Computed values

ZnGeO2 (space group Cmc21) was studied in MACE-MPA-0 (machine-learned potential), where its enthalpy of formation equals -1.25 eV/atom.

cubic perovskite KPbCl3 was studied in SevenNet-l3i5 (machine-learned potential), where its enthalpy of formation equals -1.47 eV/atom.

InAl2N2As (space group P3m1, no. 156) was studied in PBEsol, where its enthalpy of formation equals -0.34 eV/atom.

Within PBEsol+D3, Cu5ClBr4 (space group I4/mmm) is found to have an enthalpy of formation of -0.24 eV/atom.

ReSSe (space group P63mc, no. 186) was studied in LDA, where its enthalpy of formation equals -0.30 eV/atom.

ZnCdIn4Se8 (space group C2, no. 5) was studied in PBEsol+D3(BJ) (remark: doubtful: it includes the strain energy of another functional's geometry), where its enthalpy of formation equals -0.47 eV/atom.

Within PBE+D3(BJ), ordered Ge2.5Si0.5N4 (space group I-4, no. 82) (remark: doubtful: it includes the strain energy of another functional's geometry) is found to have an enthalpy of formation of -0.21 eV/atom.

In the lab, Mg3P2 (Ia-3) shows a formation enthalpy of -464.6 kJ/mol (298 K, relative to white phosphorus). Within PBEsol, Mg3P2 (space group P-3m1) is found to have an enthalpy of formation of -0.65 eV/atom.

LaSb3O8 (space group Cm, no. 8) was studied in PBEsol, where its enthalpy of formation equals -1.91 eV/atom.

Within WC, Fe2Co4ZnSi (space group R-3m, no. 166) (remark: doubtful: it includes the strain energy of another functional's geometry) is found to have an enthalpy of formation of -0.25 eV/atom.

Within PBEsol, Sr2FeVO6 (space group P4/mmm, no. 123) is found to have an enthalpy of formation of -2.53 eV/atom.

Within PET-OMat-S (machine-learned potential), ordered Hf0.25Ti0.75Si2 (space group Amm2, no. 38) is found to have an enthalpy of formation of -0.54 eV/atom.

ordered Zr0.5Ti0.5S2 (space group P4/nbm, no. 125) (Pban starting model) was studied in PBE, where its enthalpy of formation equals -1.19 eV/atom.

DyAuSn (space group P63mc, no. 186) was studied in MACE-MPA-0 (machine-learned potential), where its enthalpy of formation equals -0.83 eV/atom.

Within RPBE, CSi9 (space group R3m, no. 160) (remark: doubtful: it includes the strain energy of another functional's geometry) is found to have an enthalpy of formation of 0.20 eV/atom.

Within PBE, BaFe4Cu5Sn4 (space group I4/mcm, no. 140) is found to have an enthalpy of formation of -0.05 eV/atom.

Within SevenNet-l3i5 (machine-learned potential), NiGa2S2Se2 (space group C2) is found to have an enthalpy of formation of -0.49 eV/atom.

IrCuCd4Al2 (space group R3m) was studied in SevenNet-l3i5 (machine-learned potential), where its enthalpy of formation equals -0.04 eV/atom.

Within PET-OMAD-S (machine-learned potential), Ga4PAsSb2 (space group Cm, no. 8) is found to have an enthalpy of formation of -0.21 eV/atom.

Sn2GePb (space group Pmm2, no. 25) was studied in PBEsol, where its enthalpy of formation equals 0.14 eV/atom.

TiSSe (space group P-3m1) was studied in PBE+D3(BJ), where its enthalpy of formation equals -1.27 eV/atom.

Pb4SnSe5 (space group I4/mmm, no. 139) was studied in PBEsol, where its enthalpy of formation equals -0.52 eV/atom.

Within optB88-vdW, SrIrCd4 (space group Pmma, no. 51) (remark: doubtful: it includes the strain energy of another functional's geometry) is found to have an enthalpy of formation of -0.21 eV/atom.

Within PBE+D3(BJ), VMoSe4 (space group P21/m, no. 11) is found to have an enthalpy of formation of -0.62 eV/atom.

Within PBEsol, Ti2NbMoAl12 (space group P4/mmm) is found to have an enthalpy of formation of -0.39 eV/atom.

Within LDA, Ga4P3N (space group P-43m, no. 215) is found to have an enthalpy of formation of -0.37 eV/atom.

Within PBE+rVV10L, Cr3Ge (space group Pm-3m, no. 221) (remark: doubtful: it includes the strain energy of another functional's geometry) is found to have an enthalpy of formation of 0.16 eV/atom.

Within PBEsol, Ni2InBi (space group P4mm, no. 99) is found to have an enthalpy of formation of 0.11 eV/atom.

ThZr2O6 (space group P-31m) was studied in r2SCAN, where its enthalpy of formation equals -3.77 eV/atom.

HfNbN2 (space group Ama2, no. 40) was studied in PET-MAD-S 1.6 (machine-learned potential), where its enthalpy of formation equals -1.65 eV/atom.

Fe2Mn2O7 (space group Fdd2, no. 43) was studied in PBE+U, where its enthalpy of formation equals -1.55 eV/atom.

Cs2CuInCl6 (space group Fm-3m, no. 225) was studied in r2SCAN, where its enthalpy of formation equals -1.64 eV/atom.